Q: What does DFT (PBEsol) give for MgCuO2 (Cm, monoclinic) (remark: doubtful: it includes the strain energy of another functional's geometry)?
A: The formation energy is -1.51 eV per atom.

Task: estimate the PET-OMat-S (machine-learned potential) result for CuCoAl2 (P4/mmm, tetragonal).
Answer: formation energy -0.41 eV per atom

Q: What does PBE+D3(BJ) give for ordered W0.5Mo0.5O2 (P-6m2, hexagonal)?
A: The hole mass (harmonic mean over directions) is 0.494 m_e.

Task: estimate the DFT (PBEsol) result for w-boron nitride.
Answer: lattice constant a 2.542 Å, lattice constant c 4.204 Å, density 3.502 g/cm³ and mean distance to the nearest neighbour 1.560 Å
Experiment gives it a = 2.55, c = 4.215 Å (wurtzite (B4), X-ray powder diffraction) and a density of 3.48 g/cm³ (wurtzite, 300 K).

Q: What does DFT-LDA give for PbGeO2 (Cm) (at 0.5 GPa)?
A: The volume is 15.9 Å³ per atom.

Q: What does rev-vdW-DF2 give for Bi3SbTe6 (Pm, monoclinic) (+1.2% uniaxial strain along [100])?
A: The volume is 34.5 Å³ per atom.

Q: What does HSE06@PBE give for Ca3PbF8 (Cmmm)?
A: The calculated band gap is 6.45 eV.

Task: estimate the LAK result for ordered Co2Si0.25Ge0.75 (P-6m2, hexagonal).
Answer: density of states within about 0.4 eV of the Fermi level 0.870 states/eV per atom